{"formula": "diffusion of As along the Σ11 (113)[1-10] symmetric tilt GB in fcc Rh", "xc": "DFT (PBEsol)", "remark": "the same calculation in r2SCAN missed its lab check", "energy of the segregated solute minus that at its most stable site in bulk Rh [eV]": -0.50}